Calculated properties

HSE06 gives Ba₂RuCdO₆ [C2/m, No. 12] (remark: doubtful: the cell isn't fully relaxed) a maximum local spin moment of 1.171 Bohr magnetons.